Simulation summary

Task: estimate the harmonic transition-state theory on optB88-vdW//rev-vdW-DF2 result for the elementary step CH3CCH* → CH3CC* + H* at the Co/Si-terminated (110) surface of CoSi2 (remark: the same calculation in rev-vdW-DF2 missed its lab check on barriers).
Answer: lg(k_fwd/s⁻¹) at 200 °C -4.2, lg(k_fwd/s⁻¹) at 300 °C -1.1, lg(k_fwd/s⁻¹) at 400 °C 1.1, log10 of the backward rate constant in site⁻¹ s⁻¹ at 300 °C and unit coverages 5.5 and log₁₀ of the surface reaction probability per collision from the gas phase at 300 °C 0.0